amorphous HfO2 with 6.7 F atoms/nm², surface Hf atom (bonded to 3 F and 3 O, and to Cl of the adsorbate; 2.6 Å below the adsorbate-free surface's top heavy atom) beside intact adsorbed TiCl4, adsorbate coverage of 0.84 per nm²; HSE06 ΔSCF on r²SCAN+rVV10 geometries (remark: its lab check passed, but had no case like this; one small patch, and a learned potential made the glass; the surface is metastable, as it has a lower form; its calibration, in a metal, may not carry over; a bond of the surface opens; less sure for a transition metal in a compound); E_B(Hf 4f7/2) (adsorbate-free surface E_vac = 0, calibrated to one experimental line) 22.28 eV